Calculated properties

Within r2SCAN, calcium substituting for scandium (CaSc) (site 2 of 4) in Sr3Sc4O9 (space group R3, #146) (1 in 8) is found to have a cell parameter a of 5.714 Å, a lattice constant c of 23.83 Å, an average distance from the impurity site to the 6 nearest atoms of 2.326 Å and a volume change per atom of 2.498 %.

Within r2SCAN, RhSbO4 (space group P2_1/c, #14) is found to have a cell parameter a of 5.563 Å, a cell parameter along the b axis of 4.633 Å, a lattice constant c of 5.624 Å and an angle between the a and c axes of the conventional cell of 112.2 °.

Within r2SCAN, sulfur substituting for selenium (SSe) (site 1 of 2) in Sc8C3Se4O (space group R-3m, #166) (1 in 8) is found to have a cell parameter a of 6.971 Å, a lattice constant c of 18.14 Å, an average distance from the impurity site to the 6 nearest atoms of 2.629 Å and a volume change per atom of -0.793 %.

Within r2SCAN, tin substituting for vanadium (Sn_V) in TiV2Pt9 (space group P4/mmm, #123) (1 in 8) is found to have a cell parameter a of 3.919 Å, a lattice constant c of 11.76 Å, an average distance from the impurity site to the 12 nearest atoms of 2.829 Å and a volume change per atom of 0.823 %.